CoGa2 (P4/mmm), (001) slab, 11.4 Å slab by vdW-DF-cx (remark: doubtful: it includes the strain energy of another functional's geometry) -> surface formation energy 1.42 J/m²